Simulation summary

[PBEsol] Mg2Cd3HgTe6 (space group C2): directionally averaged hole effective mass (harmonic mean) = 0.202 m0, MgHg2Te3–MgCd2Te3 mixing energy (I-4m2 endmembers as reference) = 1.159 meV per atom
[PBE+D3(BJ)] MoAsF (space group R3m) (remark: doubtful): directionally averaged hole effective mass (harmonic mean) = 1.782 m0
[PBE] Zn5HgS4Se2 (space group Cm): directionally averaged hole effective mass (harmonic mean) = 0.279 m0, Hg3S2Se–Zn3S2Se mixing energy (Cm endmembers as reference) = 4.726 meV per atom
[PBEsol] Ga2AlAs3 (space group Cc): directionally averaged hole effective mass (harmonic mean) = 0.155 m0
[LDA] 4H-CdI2, 2D form, 3-layer: directionally averaged hole effective mass (harmonic mean) = 0.555 m0
[PBEsol] Cd2HfZrO6 (space group R3): directionally averaged hole effective mass (harmonic mean) = 2.191 m0, CdZrO3–CdHfO3 mixing energy (R3c endmembers as reference) = 0.434 meV per atom
[LDA] ordered Al0.75Ga0.25N (space group Cm): directionally averaged hole effective mass (harmonic mean) = 0.681 m0
[PBE+D3(BJ)] Re3Te2Se2Br (space group P-1): directionally averaged hole effective mass (harmonic mean) = 0.467 m0
[PBE+D3(BJ)] SnGeSeS3 (space group P1) (remark: doubtful): directionally averaged hole effective mass (harmonic mean) = 0.543 m0
[LDA] δ-GaSe, 2D form, 2-layer: directionally averaged hole effective mass (harmonic mean) = 1.978 m0
[PBEsol] CsRbBa2I6 (space group Pmn21): directionally averaged hole effective mass (harmonic mean) = 0.977 m0, CsBaI3–RbBaI3 mixing energy (Pnma endmembers as reference) = 0.457 meV per atom
[PBEsol] In2AlGaO6 (space group R3): directionally averaged hole effective mass (harmonic mean) = 1.674 m0, InGaO3–InAlO3 mixing energy (R3c endmembers as reference) = 3.814 meV per atom
[SCAN] Hg3Sb2S2Cl8 (space group C2/m) (remark: doubtful): directionally averaged hole effective mass (harmonic mean) = 2.451 m0
[r2SCAN+D4] In2SeS (space group R3m), sheet, 1 layer: directionally averaged hole effective mass (harmonic mean) = 3.881 m0
[r²SCAN] Ag2AlGaSe4 (space group I-4): directionally averaged hole effective mass (harmonic mean) = 0.377 m0
[PBE+D3(BJ)] Hg2AlIn3Te8 (space group C2): directionally averaged hole effective mass (harmonic mean) = 0.159 m0
[PBEsol] Si3Ge2Sn (space group Imm2) (remark: doubtful: the gap is so narrow that the bands may be inverted): directionally averaged hole effective mass (harmonic mean) = 0.121 m0
[PBEsol] ScBiO2Se (space group Cmcm): directionally averaged hole effective mass (harmonic mean) = 0.455 m0, maximum phonon frequency at Γ (simulation cell) = 606.9 cm⁻¹
[r²SCAN] ZnCdRh4O8 (space group F-43m) (remark: doubtful): directionally averaged hole effective mass (harmonic mean) = 2.105 m0
[AM05] CdSiO3 (space group R32) (remark: doubtful): directionally averaged hole effective mass (harmonic mean) = 1.287 m0
[LDA] Sb2Te3 (space group R-3m), sheet, 2 layers: directionally averaged hole effective mass (harmonic mean) = 0.113 m0
[PBEsol] InAlO3 (space group C2/m) (remark: doubtful): directionally averaged hole effective mass (harmonic mean) = 0.869 m0
[PBEsol] K5Sr2P3 (space group I4/mmm): directionally averaged hole effective mass (harmonic mean) = 0.654 m0
[r2SCAN+D3(BJ)] ordered SnS1.5Se0.5 (space group Cm) (remark: doubtful): directionally averaged hole effective mass (harmonic mean) = 0.549 m0
[GLLB-SC] Sb4SSe3Te2 (space group Cm): directionally averaged hole effective mass (harmonic mean) = 0.700 m0
[PBE+D3(BJ)] 2H-SnS2 (space group P-3m1), 2D form, 4-layer (remark: doubtful: differences from other cells or methods may come from unequal k-meshes, smearings or other settings): directionally averaged hole effective mass (harmonic mean) = 1.905 m0
[LDA] ordered Sr0.75Ca0.25Se (space group Pm-3m): directionally averaged hole effective mass (harmonic mean) = 0.361 m0
[r²SCAN] Al5InGa2P6As2 (space group P1): directionally averaged hole effective mass (harmonic mean) = 0.344 m0, In3GaP3As–Al3GaP3As mixing energy (Cm endmembers as reference) = 6.473 meV per atom
[vdW-DF-C09] CrOCl (space group Pmmn), 2D form, 1-layer: directionally averaged hole effective mass (harmonic mean) = 0.556 m0, maximum spin magnetic moment on a single atom = 2.846 Bohr magnetons
[GLLB-SC] Ga5P4As (space group Cm): directionally averaged hole effective mass (harmonic mean) = 0.222 m0
[LAK] MgCd4HgSe6 (space group Cm): directionally averaged hole effective mass (harmonic mean) = 0.348 m0
[PBEsol+D3(BJ)] La8O4SeS7 (space group P1) (remark: doubtful): directionally averaged hole effective mass (harmonic mean) = 0.860 m0